Simulation summary

Compound; Space group; System; Theory; Result
tetragonal InMg2AgS4(001) surface; I-42m, No. 121; outermost layer half a plane of AgIn, subsurface 2 S; DFT-r2SCAN; "average surface energy 0.84 J m⁻²; height of occupied surface states above the valence-band maximum (VBM) 0.66 eV; unoccupied surface-state position below the conduction band edge 0.34 eV; mean surface stress (fxx + fyy)/2 (tension positive) 0.0 N/m"
hexagonal Co7Ge4(10-11) surface; P-6m2, No. 187; outermost layer Co, subsurface Ge and 2 Co and, on the other side, outermost layer Ge, subsurface Co; DFT-r2SCAN; "average surface energy 1.60 J m⁻²; mean surface stress (fxx + fyy)/2 (tension positive) 0.9 N/m"
orthorhombic Sn4Rh2La(100) surface; Pnma, No. 62; outermost layer Sn, subsurface RhSn and, on the other side, outermost layer La, subsurface Sn; DFT-r2SCAN; "average surface energy 0.89 J m⁻²; mean surface stress (fxx + fyy)/2 (tension positive) 0.8 N/m"
cubic Mn6Mg4RbO15(310) surface; Im-3m, No. 229; outermost layer Mn (out of Mn2O2), subsurface 2 O, O, RbMg2O, O, 2 O, Mn2O2 and O and, on the other side, outermost layer MnO2 (out of Mn2O2), subsurface O; DFT-r2SCAN; "average surface energy 1.15 J m⁻²; mean surface stress (fxx + fyy)/2 (tension positive) 1.6 N/m"
Ho2O3; Ia-3; (110) surface, ending in HoO2 over O, 2 Ho, O, HoO2 and Ho4O6 and, on the other side, ending in Ho over Ho3O6; DFT-r2SCAN; "average surface energy 1.42 J m⁻²; height of occupied surface states above the valence-band maximum (VBM) 0.43 eV; unoccupied surface-state position below the conduction band edge 0.70 eV; mean surface stress (fxx + fyy)/2 (tension positive) 0.3 N/m"
monoclinic Zr8N7(20-1) surface; C2/m, No. 12; outermost layer Zr4N3, subsurface Zr4N4 and, on the other side, outermost layer Zr4N4, subsurface Zr4N3; DFT-r2SCAN; "average surface energy 1.61 J m⁻²; mean surface stress (fxx + fyy)/2 (tension positive) 3.9 N/m"
orthorhombic In3Au3Sr(001) surface; Pmmn, No. 59; outermost layer 2 In, subsurface Au and, on the other side, outermost layer Sr, subsurface In; DFT-r2SCAN; "average surface energy 0.78 J m⁻²; mean surface stress (fxx + fyy)/2 (tension positive) 0.8 N/m"
trigonal InVTiC(0001) surface; P-3m1, No. 164; outermost layer V, subsurface C and, on the other side, outermost layer In, subsurface Ti; DFT-r2SCAN; "average surface energy 1.74 J m⁻²; mean surface stress (fxx + fyy)/2 (tension positive) 1.3 N/m"